Calculated properties

r²SCAN0 gives Ba<sub>24</sub>CuHf<sub>5</sub>O<sub>36</sub> (#2) a volumetric mass density of 6.77 g/cm^3 and an energy relative to competing phases of 79 meV/atom.

r2SCAN predicts that Mn<sub>3</sub>GaC (#63) has a volumetric mass density of 6.95 g/cm^3, an energy relative to competing phases of -26 meV/atom, a crystal binding energy relative to isolated atoms of 4.21 eV atom⁻¹ and a total DOS at the Fermi energy of 0.47 per eV per atom.

r²SCAN+U gives TiWO<sub>5</sub> (#85) a volumetric mass density of 5.50 g/cm^3.

r2SCAN predicts that YbTi<sub>8</sub>O<sub>6</sub> (#12) has a volumetric mass density of 5.65 g/cm^3, an energy relative to competing phases of 52 meV/atom, a crystal binding energy relative to isolated atoms of 6.09 eV atom⁻¹ and a total DOS at the Fermi energy of 0.48 per eV per atom.

r2SCAN predicts that Cd<sub>2</sub>GeAs<sub>4</sub> (#62) has a volumetric mass density of 5.72 g/cm^3, an energy relative to competing phases of 2 meV/atom and a crystal binding energy relative to isolated atoms of 2.65 eV atom⁻¹.

As measured, Al2W3O12 (Pbcn) has a density of 5080 kg/m³. r2SCAN gives orthorhombic Al<sub>2</sub>W<sub>3</sub>O<sub>12</sub> a volumetric mass density of 5.06 g/cm^3, an energy relative to competing phases of 12 meV/atom and a crystal binding energy relative to isolated atoms of 6.43 eV atom⁻¹.

r²SCAN+U gives Y3MnAl4O12 (Ibca) a volumetric mass density of 4.66 g/cm^3 and an energy relative to competing phases of 19 meV/atom.

r2SCAN predicts that La<sub>4</sub>Y<sub>2</sub>O<sub>9</sub> (#12) has a volumetric mass density of 6.28 g/cm^3, an energy relative to competing phases of 41 meV/atom and a crystal binding energy relative to isolated atoms of 7.00 eV atom⁻¹.

r2SCAN gives Pr<sub>2</sub>ScGaO<sub>6</sub> (#14) a volumetric mass density of 6.59 g/cm^3 and an energy relative to competing phases of 12 meV/atom.

PBEsol gives Rb<sub>2</sub>Nb<sub>40</sub>Sb<sub>11</sub>Te<sub>4</sub>I<sub>2</sub> (#44) a volumetric mass density of 7.93 g/cm^3, an energy relative to competing phases of 41 meV/atom and a total DOS at the Fermi energy of 0.43 per eV per atom.

r2SCAN gives PdHgAl (#99) a volumetric mass density of 10.79 g/cm^3, an energy relative to competing phases of 198 meV/atom, a crystal binding energy relative to isolated atoms of 3.14 eV atom⁻¹ and a total DOS at the Fermi energy of 0.28 per eV per atom.

PBEsol predicts that LaNiZn (P-62m) has a volumetric mass density of 7.67 g/cm^3 and a total DOS at the Fermi energy of 0.73 per eV per atom.